the 1L WSe$_{2}$/IrO$_{2}$(110) interface was studied in r2SCAN+rVV10 with HSE06 band edges (remark: this method failed a lab check: a barrier's change between two contacts, against spectra), where its n-SBH equals 1.79 eV and its p-SBH equals -0.0404 eV.